- HfN (hafnium nitride) (Fm-3m), solute Na atoms, chemical potentials bounded by the elemental phases or spontaneous vacancy formation, competing compounds not considered: optB86b-vdW on r²SCAN geometries (remark: the same calculation in r2SCAN missed its lab check) activation energy for Hf-vacancy-mediated diffusion at equilibrium under Hf-rich conditions, referenced to the most stable site 5.83 eV, N-rich equilibrium activation enthalpy of diffusion via V_Hf, with its most stable site as the zero of energy 4.18 eV